First-principles data

crystal, symmetry, system, theory, rate at which polar phonons scatter holes in the pure crystal at 300 K [per ps], Seebeck coefficient with 10¹⁹ holes per cm³ at 300 K by AMSET [μV/K]
CuBe2BS4, I-4, "temperature: 300, bands: hse06, carriers: holes, doping: 19", "AMSET (r²SCAN's bands fitted to HSE06's, with spin-orbit coupling)", 7.8, 338